We ran r2SCAN+rVV10 shifted to the HSE06 gap on K2PbGeCl6 (R3) and found that its onset of direct absorption at 1 per μm is 3.71 eV, its computed onset above band gap is 0.01 eV, its onset of direct absorption at 10 per μm is 4.05 eV, its direct absorption at 589 nm is 0.00 per μm and its efficiency of an ideal solar cell 0.5 μm thick by direct absorption is 0.5 %.
When BaSb3 (C2/m) is calculated with r2SCAN+rVV10, the formation energy is -0.69 eV per atom.